Computed values

AuBaSi2P3 (P21/m, No. 11) was studied in DFT (r2SCAN), where its Au-site bond length averaged over the 3 nearest neighbours equals 2.457 angstrom.

Au4Sr3BaSb4 (C2/m, No. 12) was studied in DFT (r2SCAN), where its Au-site bond length averaged over the 3 nearest neighbours equals 2.737 angstrom.

AuZrPO5 (C2/c) was studied in DFT (r2SCAN), where its Au-site bond length averaged over the 3 nearest neighbours equals 2.291 angstrom.